Simulation summary

transition-state theory on r²SCAN+rVV10 predicts that MoO2Cl2 adsorbed on a full inhibitor layer of ethanol (bound by EtOH → C2H5O* + ½ H2; 6.7 per nm²) on bare W(110) (1.48 nm² cell) (remark: not checked against measurements; the adsorbed precursor has a lower state, perhaps behind a barrier; the adsorbed precursor is ionized, so this holds only at about one per cell; with estimated vibrations) has a log10 of the prefactor of molecular desorption in s⁻¹ (400 °C) of 16.4.
transition-state theory on rev-vdW-DF2//r²SCAN+rVV10 gives MoO2Cl2 adsorbed on a full inhibitor layer of butylsilane (bound by SiH3(nBu) + H* → SiC4H11* + H2; 2.7 per nm²) on a-Al2O3 (7.2 OH/nm²) (1.11 nm² supercell) (remark: not checked against measurements; one patch of a glass that a learned potential made; the slab has a lower form; with estimated vibrations) a log10 of the rate constant of molecular desorption in s⁻¹ (250 °C) of 12.1.
transition-state theory on r²SCAN+rVV10 gives HfCl4 adsorbed on a full inhibitor layer of p-toluidine (bound by toluidine → C7H8N* + ½ H2; 4.0 per nm²), less one molecule per cell, on pristine Cu(111) (A = 1.48 nm², P = 10 Pa) (remark: not checked against measurements; it binds more strongly between the inhibitors; with estimated vibrations) a log10 of the equilibrium fractional coverage by the intact molecule, ignoring reactions (250 °C) of -8.2.
HSE06-D3(BJ)//r²SCAN+rVV10 gives the reaction F* + MoO2Cl2 → MoO2FCl2* (bound by one of its O in the place of that F) on F-terminated amorphous HfO2 (6.7 F nm⁻²) (1.19 nm² supercell) (remark: not checked against measurements; one patch of a glass that a learned potential made; the slab has a lower form) a reaction energy (from the separated reactants to the adsorbed products) of -0.96 eV.
transition-state theory on optB88-vdW//r²SCAN+rVV10 predicts that the reaction TiBr4 → TiBr3* + Br* at a full inhibitor layer of (dimethylamino)trimethylsilane (bound by SiMe3(NMe2) → SiC5H14N* + ½ H2; 1.9 per nm²) on pristine Ru(0001) (A = 1.57 nm², P = 10 Pa) (remark: not checked against measurements; from a constrained structure, not a true saddle; the adsorbed precursor is ionized, so this holds only at about one per cell; the inhibitors move aside, over an unknown barrier; the product can fall back, so it assumes a further step that takes 1 s; the top may be a constrained point on the way into the layer; with estimated vibrations) has a log10 of the net rate per site in s⁻¹, ignoring competing reactions (250 °C) of 3.8, a log10 of the net rate per site in s⁻¹, ignoring competing reactions (400 °C) of 3.0 and a log10 of the net rate per site in s⁻¹, ignoring competing reactions (550 °C) of 1.0.
optB88-vdW//r²SCAN+rVV10 predicts that the reaction MoO2(acac)2 → C10H13MoO6* + H* (by C-H scission, on the surface's metal atoms; MoO2(acac)2 = bis(acetylacetonato)dioxomolybdenum) at a full inhibitor layer of butanethiol (bound by BuSH → C4H9S* + ½ H2; 5.6 per nm²) on TiN(100) (clean surface) (1.78 nm² supercell) (remark: not checked against measurements; from a constrained structure, not a true saddle; its electronic state is in doubt; the reference layer relaxed to a lower form) has an activation barrier (from the adsorbed state) of 4.29 eV.
transition-state theory on rev-vdW-DF2//r²SCAN+rVV10 predicts that Mo(CO)6 adsorbed on a full inhibitor layer of (dimethylamino)dimethyl(octyl)silane (bound by SiMe2(nOct)(NMe2) → SiC12H28N* + ½ H2; 2.6 per nm²) on pristine Mo(110) (1.54 nm² supercell) (remark: not checked against measurements; with estimated vibrations) has a Arrhenius activation energy of molecular desorption (250 °C) of 0.37 eV, a log10 of the rate constant of molecular desorption in s⁻¹ (150 °C) of 12.0 and a log10 of the rate constant of molecular desorption in s⁻¹ (250 °C) of 12.9.
transition-state theory on rev-vdW-DF2//r²SCAN+rVV10 gives the reaction O-[C10H23Si]* + MoCl5 → O-MoCl4* + [C10H23Si]Cl at a full inhibitor layer of (dimethylamino)dimethyl(octyl)silane (bound by SiMe2(nOct)(NMe2) + H* → SiC10H23* + C2H7N; 2.8 per nm²), less one molecule per cell, on a-SiO2 (4.1 OH/nm²) (A = 1.45 nm², P = 10 Pa) (remark: not checked against measurements; one patch of a glass that a learned potential made; the reference layer relaxed to a lower form; the slab has a lower form; with estimated vibrations) a log10 of the rate constant of the reaction from the adsorbed state in s⁻¹ (400 °C) of -10.5.